Calculated properties

1. 2H-molybdenum disulphide (P63/mmc), complex formed by oxygen on the sulfur site and titanium on the molybdenum site, 2H structure, lattice parameters fixed at measured values, net charge -2: r2SCAN meta-GGA Bader charge of one S atom 2.4 Å from the defect center -0.72 e, average Bader charge of 2 Mo atoms 2.4 Å from the defect center 1.37 e, average Bader charge of 2 S atoms 2.6 Å from the defect center -0.75 e, average Bader charge of 2 S atoms 3.2 Å from the defect center -0.75 e, average Bader charge of 2 Mo atoms 3.4 Å from the defect center 1.23 e, average Bader charge of 2 S atoms 3.4 Å from the defect center -0.67 e
2. am-HfO2 with a surface OH concentration of 6.7 per nm², S atom (bonded to 2 O, and to O of the surface) of intact adsorbed SO2, surface coverage 0.84 nm⁻²: r2SCAN on r2SCAN+rVV10 geometries (remark: one small patch, and a learned potential made the glass) net Bader charge of the sulfur atom in the ground state 2.45 e, Bader charge of S with the core hole (hole charge included) 1.98 e, adsorbate Bader electron gain in the core-hole state (overstates charge transfer) 0.58